| compound | system | theory | remark | core-electron binding energy shift ΔCEBE of O 1s from the O mean in the defect-free film [eV] |
|---|---|---|---|---|
| reduced-density amorphous InGaZnO₄ (ρ = 5.24 g cm⁻³) | O atom (neighbours Ga at 1.85 Å (which has 4 O), In at 2.06 Å (4 O), In at 2.10 Å (4 O); 2.82 Å from the defect) at an O vacancy holding one H (charge -1; as H on metal; the missing O was bonded to 1 In and 2 Zn; nearest metals In at 1.7 Å, Zn at 1.8 Å, Zn at 1.9 Å, Zn at 2.5 Å and Zn at 3.2 Å) | LAK ΔSCF on r2SCAN geometries | not checked against measurements; a learned potential made the glass; metals trap two of the electrons, and in HSE06 such forms are almost never as stable as charge +1; without the cell's charged background, about 0.2 eV higher per unit of positive charge | 0.27 |